{"compound": "In-Zn-O in the amorphous phase (In:Zn at. ratio 2:1)", "system": "O atom (bonded to 3 In and 1 Zn at 2.15 to 2.39 Å), defect-free quenched configuration #5", "method": "LAK on r²SCAN geometries", "remark": "such values missed their lab check; a learned potential made the glass; the sign means little, as η is near 1", "C_Q (e²qQ/h) of ¹⁷O [MHz]": 2.57}
{"compound": "In-Ga-O in the amorphous phase (In:Ga at. ratio 1:2)", "system": "O atom (bonded to 1 In and 2 Ga at 1.81 to 2.20 Å) (the lower in coupling of 2 such), defect-free quenched configuration #6", "method": "r²SCAN with semicore states", "remark": "such values missed their lab check; a learned potential made the glass", "C_Q (e²qQ/h) of ¹⁷O [MHz]": 5.09}
{"compound": "Ga2O3 in the amorphous state", "system": "O atom (bonded to 3 Ga at 1.81 to 1.99 Å), defect-free quenched configuration #8", "method": "LAK on r²SCAN geometries", "remark": "such values missed their lab check; a learned potential made the glass", "C_Q (e²qQ/h) of ¹⁷O [MHz]": 3.29}
{"compound": "In-Zn-O in the amorphous phase (In:Zn at. ratio 1:2)", "system": "O atom (bonded to 4 Zn at 1.93 to 2.03 Å), defect-free quenched configuration #3", "method": "LAK on r²SCAN geometries", "remark": "such values missed their lab check; a learned potential made the glass", "C_Q (e²qQ/h) of ¹⁷O [MHz]": 1.18}
{"compound": "Ga-Zn-O in the amorphous phase (Ga:Zn at. ratio 2:1)", "system": "O atom (bonded to 1 Ga and 2 Zn; 2.78 Å from the defect) at an O vacancy (charge +2; the missing O was bonded to 2 Ga and 1 Zn; nearest metals Zn at 2.2 Å, Ga at 2.7 Å, Ga at 3.3 Å, Ga at 3.5 Å and Zn at 3.5 Å)", "method": "r²SCAN", "remark": "such values missed their lab check; a learned potential made the glass", "C_Q (e²qQ/h) of ¹⁷O [MHz]": 5.09, "η (EFG)": 0.64}
{"compound": "non-crystalline In–Ga–Zn oxide with [In]:[Ga]:[Zn] = 1:3:2", "system": "O atom (bonded to 1 In and 2 Ga; 3.60 Å from the defect) at an O vacancy with one H 2.2 Å away (charge -1; as H on metal; the missing O was bonded to 3 Ga; the metals nearest to the vacant site are Ga at 1.6 Å, Ga at 1.6 Å, Ga at 2.5 Å, Ga at 3.2 Å and Ga at 3.3 Å)", "method": "r²SCAN", "remark": "such values missed their lab check; a learned potential made the glass; metals trap two of the electrons, and in HSE06 such forms are almost never as stable as charge +1", "C_Q (e²qQ/h) of ¹⁷O [MHz]": 5.06, "η (EFG)": 0.43}
{"compound": "non-crystalline In–Ga–Zn oxide with [In]:[Ga]:[Zn] = 3:1:1", "system": "O atom (neighbours Ga at 2.08 Å (which has 4 O), In at 2.09 Å (5 O), In at 2.19 Å (6 O), In at 2.31 Å (6 O); 2.68 Å from the defect) at an O vacancy holding one H (charge +1; as H on metal; the missing O was bonded to 2 In and 1 Ga; nearest metals Ga at 1.8 Å, In at 2.1 Å, In at 2.6 Å, In at 3.2 Å and In at 3.7 Å)", "method": "r²SCAN", "remark": "such values missed their lab check; a learned potential made the glass", "C_Q (e²qQ/h) of ¹⁷O [MHz]": 1.23, "η (EFG)": 0.76}
{"compound": "In-Zn-O in the amorphous phase (In:Zn at. ratio 5:1)", "system": "O atom (bonded to 3 In; to 4 In without the defect; 3.80 Å from the defect) at an O vacancy holding two H (charge +2; as one H on metal and a hydroxyl; the missing O was bonded to 3 In; nearest metals In at 2.0 Å, In at 2.3 Å, In at 2.7 Å, Zn at 2.8 Å and In at 3.5 Å)", "method": "LAK on r²SCAN geometries", "remark": "such values missed their lab check; a learned potential made the glass", "C_Q (e²qQ/h) of ¹⁷O [MHz]": 2.29}
{"compound": "non-crystalline In–Ga–Zn oxide with [In]:[Ga]:[Zn] = 1:2:1", "system": "O atom (bonded to 2 Ga and 1 Zn at 1.85 to 1.96 Å), defect-free quenched configuration #8", "method": "r²SCAN with semicore states", "remark": "such values missed their lab check; a learned potential made the glass", "C_Q (e²qQ/h) of ¹⁷O [MHz]": 5.55}
{"compound": "In-Zn-O in the amorphous phase (In:Zn at. ratio 1:5)", "system": "O atom (bonded to 1 In and 3 Zn; 2.61 Å from the defect) at interstitial H (charge +1; as a hydroxyl; nearest metals Zn at 2.4 Å, Zn at 2.4 Å, Zn at 2.5 Å, Zn at 2.8 Å and Zn at 2.8 Å)", "method": "HSE06 on r²SCAN geometries", "remark": "such values missed their lab check; a learned potential made the glass", "C_Q (e²qQ/h) of ¹⁷O [MHz]": -2.49}
{"compound": "amorphous In-Ga oxide (In:Ga = 1:5)", "system": "O atom (bonded to 2 In and 2 Ga at 1.93 to 2.24 Å), defect-free, quenched sample 8", "method": "LAK on r²SCAN geometries", "remark": "such values missed their lab check; a learned potential made the glass", "C_Q (e²qQ/h) of ¹⁷O [MHz]": -1.94}
{"compound": "Ga-Zn-O in the amorphous phase (Ga:Zn at. ratio 1:1)", "system": "O atom (bonded to 1 Ga and 2 Zn at 1.83 to 1.90 Å), defect-free quenched configuration #3", "method": "r²SCAN with semicore states", "remark": "such values missed their lab check; a learned potential made the glass; the sign means little, as η is near 1", "C_Q (e²qQ/h) of ¹⁷O [MHz]": -4.15}
{"compound": "In-Ga-O in the amorphous phase (In:Ga at. ratio 1:1)", "system": "O atom (bonded to 3 Ga; 3.38 Å from the defect) at an O vacancy holding one H (charge +1; as H on metal; the missing O was bonded to 1 In and 2 Ga; nearest metals Ga at 1.9 Å, Ga at 1.9 Å, In at 2.4 Å, In at 3.4 Å and Ga at 3.5 Å)", "method": "r²SCAN", "remark": "such values missed their lab check; a learned potential made the glass", "C_Q (e²qQ/h) of ¹⁷O [MHz]": 5.00, "η (EFG)": 0.58}
{"compound": "amorphous In-Ga-Zn oxide (In:Ga:Zn = 1:4:1)", "system": "O atom (bonded to 1 In, 1 Ga and 1 Zn at 1.81 to 2.05 Å), defect-free, quenched sample 7", "method": "LAK on r²SCAN geometries", "remark": "such values missed their lab check; a learned potential made the glass", "C_Q (e²qQ/h) of ¹⁷O [MHz]": 5.14}
{"compound": "Ga-Zn-O in the amorphous phase (Ga:Zn at. ratio 5:1)", "system": "O atom (bonded to 2 Ga and 1 Zn; 3.18 Å from the defect) at an O vacancy holding one H (charge -1; as H on metal; the missing O was bonded to 2 Ga and 1 Zn; nearest metals Ga at 1.4 Å, Ga at 1.8 Å, Zn at 2.8 Å, Ga at 3.2 Å and Ga at 3.3 Å)", "method": "r²SCAN", "remark": "such values missed their lab check; a learned potential made the glass; metals trap two of the electrons", "C_Q (e²qQ/h) of ¹⁷O [MHz]": 5.75, "η (EFG)": 0.29}
{"compound": "InGaZnO4 in the amorphous state", "system": "O atom (bonded to 3 Ga; 3.62 Å from the defect) at an O vacancy holding one H (charge -1; as H on metal; the missing O was bonded to 1 In and 2 Ga; nearest metals Ga at 1.7 Å, Ga at 1.8 Å, In at 2.4 Å, Zn at 2.8 Å and Zn at 3.2 Å)", "method": "HSE06 on r²SCAN geometries", "remark": "such values missed their lab check; a learned potential made the glass; metals trap two of the electrons, and in HSE06 such forms are almost never as stable as charge +1", "C_Q (e²qQ/h) of ¹⁷O [MHz]": 5.27}